a-InGaZnO4 model prepared by cooling at 270 K/ps, Ga atom (bonded to 4 O; 3.34 Å from the defect) at an O vacancy holding one H (charge -1; as H on metal; the missing O was bonded to 2 In and 1 Zn; nearest metals In at 1.9 Å, In at 2.0 Å, In at 2.6 Å, Ga at 3.2 Å and Ga at 3.3 Å) by r²SCAN (remark: such values missed their lab check; a learned potential made the glass; metals trap two of the electrons, and in HSE06 such forms are almost never as stable as charge +1; includes a lasting rearrangement of the glass) → quadrupole coupling C_Q of ⁷¹Ga 21.7 MHz, field-gradient asymmetry η 0.56